* gaseous Ga(MeCp), name: (methylcyclopentadienyl)gallium: ωB97X-D3(BJ) zero-point vibrational energy 3.039 eV
* gaseous BMe2(OH), name: hydroxydimethylborane: ωB97X-D3(BJ) zero-point vibrational energy 2.525 eV
* gaseous FeBr⁻, quintet, anion of: iron monobromide: ωB97X-D3(BJ) zero-point vibrational energy 0.013 eV, ω_harm 212 cm^-1
* gaseous Ti(SiCl3)Cl3⁻, doublet, anion of: trichloro(trichlorosilyl)titanium: ωB97X-D3(BJ) zero-point vibrational energy 0.252 eV, lowest harmonic vibrational frequency 7 cm^-1, largest harmonic wavenumber 544 cm^-1
* gaseous AlMe2(OEt)⁺, doublet, cation of: ethoxodimethylaluminium: ωB97X-D3(BJ) zero-point vibrational energy 3.830 eV
* gaseous Ge(SH)4⁻, doublet, anion of: tetrakis(sulfanyl)germane: ωB97X-D3(BJ) zero-point vibrational energy 1.011 eV
* gaseous RuH3⁻, singlet, anion of: ruthenium trihydride: ωB97X-D3(BJ) (remark: a ground state's spin is unsure) zero-point vibrational energy 0.454 eV
* gaseous CClBrI2, name: bromochlorodiiodomethane: ωB97X-D3(BJ) zero-point vibrational energy 0.206 eV, lowest harmonic vibrational frequency 108 cm^-1, largest harmonic wavenumber 792 cm^-1
* gaseous GeHMe3, name: trimethylgermane: ωB97X-D3(BJ) zero-point vibrational energy 3.216 eV
* gaseous As(NH2)2⁺, singlet, cation of: diamidoarsenic: ωB97X-D3(BJ) zero-point vibrational energy 1.456 eV, lowest harmonic vibrational frequency 306 cm^-1, largest harmonic wavenumber 3671 cm^-1
* gaseous ZrCl4(NHMe2)⁺, doublet, in loosely held pieces, cation of: tetrachloro(dimethylamine)zirconium: ωB97X-D3(BJ) zero-point vibrational energy 2.632 eV
* gaseous Te(SiMe3)Cl, name: chloro(trimethylsilyl)tellurium: ωB97X-D3(BJ) zero-point vibrational energy 3.093 eV
* gaseous GaH(OH)2⁺, doublet, cation of: hydridodihydroxogallium: ωB97X-D3(BJ) zero-point vibrational energy 0.886 eV, lowest harmonic vibrational frequency 265 cm^-1, largest harmonic wavenumber 3773 cm^-1
* gaseous VMe2, name: dimethylvanadium: ωB97X-D3(BJ) zero-point vibrational energy 1.835 eV
* gaseous InF(OH)2⁺, doublet, cation of: fluorodihydroxoindium: ωB97X-D3(BJ) zero-point vibrational energy 0.703 eV, lowest harmonic vibrational frequency 75 cm^-1, largest harmonic wavenumber 3831 cm^-1
* gaseous SeEt2⁺, doublet, cation of: diethylselenium: ωB97X-D3(BJ) zero-point vibrational energy 3.591 eV